Calculated properties

## nickel diarsenide, thin (001)-oriented layer, about 9 Å thick, with cobalt in place of the outermost nickel
DFT (PBE) results
density of states N(E) averaged over approximately E_F ± 0.2 eV: 0.546 states/eV per atom

## LaNi2Si2, (100) film, about 8 Å thick (on the ordered crystal's own axes), with Sr for the outermost La
r2SCAN+rVV10 results
remark: doubtful
density of states N(E) averaged over approximately E_F ± 0.2 eV: 0.544 states/eV per atom

## B1 yttrium bismuthide (001) surface, film 9.5 angstroms in thickness
r2SCAN+rVV10 results
density of states N(E) averaged over approximately E_F ± 0.2 eV: 0.084 states/eV per atom

## WMoN [I-4m2, No. 119]
r2SCAN meta-GGA results
density of states N(E) averaged over approximately E_F ± 0.2 eV: 0.601 states/eV per atom

## Mo [Im-3m], (001) surface, 9.4 Å film
DFT-LDA results
density of states N(E) averaged over approximately E_F ± 0.2 eV: 0.955 states/eV per atom

## antifluorite diiridium phosphide (111) surface, film 12.9 angstroms in thickness
DFT-LDA results
density of states N(E) averaged over approximately E_F ± 0.2 eV: 0.426 states/eV per atom

## C54 TiGe2 [Fddd], (100) surface, 3.7 Å film
revPBE results
density of states N(E) averaged over approximately E_F ± 0.2 eV: 0.673 states/eV per atom

## NiAl2, (001) film, about 12 Å thick ({001} on the underlying tetragonal axes)
DFT (PBE) results
density of states N(E) averaged over approximately E_F ± 0.2 eV: 0.490 states/eV per atom

## rhodium metal
DFT (PBEsol) results
density of states N(E) averaged over approximately E_F ± 0.2 eV: 1.285 states/eV per atom
mean carrier speed at the Fermi energy: 6.153 10⁵ m/s

## 4H hexagonal silver (0001) surface, film 7.0 angstroms in thickness
DFT-LDA results
remark: doubtful: the k-mesh, or the interpolation on it, may be too coarse
density of states N(E) averaged over approximately E_F ± 0.2 eV: 0.308 states/eV per atom

## ε-Cu3Sn (100) surface [Pmmn, No. 59], film 6.3 angstroms in thickness
DFT-LDA results
density of states N(E) averaged over approximately E_F ± 0.2 eV: 0.362 states/eV per atom

## L12 La3In (111) surface [Pm-3m, No. 221], film 11.7 angstroms in thickness
r2SCAN meta-GGA results
density of states N(E) averaged over approximately E_F ± 0.2 eV: 1.204 states/eV per atom

## 3R-niobium diselenide
LDA (VWN) results
remark: doubtful: the k-mesh, or the interpolation on it, may be too coarse
density of states N(E) averaged over approximately E_F ± 0.2 eV: 0.870 states/eV per atom

## WSiC2 (11-20) surface [P3m1, No. 156], film 7.8 angstroms in thickness
DFT (PBEsol) results
density of states N(E) averaged over approximately E_F ± 0.2 eV: 0.372 states/eV per atom

## BVCGe [R3m, No. 160]
PBE+D3(BJ) results
density of states N(E) averaged over approximately E_F ± 0.2 eV: 0.585 states/eV per atom
mean carrier speed at the Fermi energy: 2.461 10⁵ m/s

## calcium, thin (110)-oriented layer, about 10 Å thick, with lanthanum in place of the outermost calcium
DFT (PBEsol) results
density of states N(E) averaged over approximately E_F ± 0.2 eV: 2.301 states/eV per atom

## Au5Ag (100) surface [C2/m, No. 12], film 7.2 angstroms in thickness
DFT (PBE) results
density of states N(E) averaged over approximately E_F ± 0.2 eV: 0.359 states/eV per atom

## ReRu (10-10) surface [P-3m1, No. 164], film 9.5 angstroms in thickness
DFT-LDA results
density of states N(E) averaged over approximately E_F ± 0.2 eV: 0.898 states/eV per atom

## Heusler MnRh2Sn (110) surface [Fm-3m, No. 225], film 8.8 angstroms in thickness
r2SCAN meta-GGA results
density of states N(E) averaged over approximately E_F ± 0.2 eV: 0.475 states/eV per atom
spin polarization near E_F: 7.82 %
maximum spin magnetic moment on a single atom: 4.169 μB

## CaGeSi (11-20) surface [R3m, No. 160], film 5.9 angstroms in thickness
r2SCAN meta-GGA results
density of states N(E) averaged over approximately E_F ± 0.2 eV: 0.743 states/eV per atom

## MnCoGe2 [C2/m], (100) surface, 5.5 Å film
vdW-DF-cx results
density of states N(E) averaged over approximately E_F ± 0.2 eV: 0.622 states/eV per atom
spin polarization near E_F: -26.29 %
maximum spin magnetic moment on a single atom: 3.240 μB

## TiNbRu2 (110) surface [P4/mmm, No. 123], film 8.6 angstroms in thickness
PW91 results
remark: doubtful
density of states N(E) averaged over approximately E_F ± 0.2 eV: 0.766 states/eV per atom

## Ni [Fm-3m], (110) surface, 3.7 Å film
DFT (PBEsol) results
density of states N(E) averaged over approximately E_F ± 0.2 eV: 1.999 states/eV per atom
spin polarization near E_F: -83.39 %
maximum spin magnetic moment on a single atom: 0.834 μB

## PtNiCuAl2 (11-20) surface [P3m1, No. 156], film 8.1 angstroms in thickness
DFT (PBEsol) results
density of states N(E) averaged over approximately E_F ± 0.2 eV: 0.534 states/eV per atom